Compound & Space group & Functional & Cell volume per atom [Å³ per atom] \\
\hline
Ca$_{4}$MnO$_{5}$ & C2/m, No. 12 & r²SCAN+U & 13.2 \\